First-principles data

Si(111) slab bearing a single chemisorbed OH on every top-layer atom, band of the Si-O stretch of OH bonded to Si (4 modes per cell) at the reacting site after the step O-H* + SiMe3(NMe2) → O-SiMe3* + HNMe2, 1.2 nm² cell
functional: r²SCAN+rVV10
remark: an idealized termination; the product may have lower forms
ω$_{harm}$ (lowest mode of the band): 783 1/cm
ω$_{harm}$ (highest mode of the band): 822 1/cm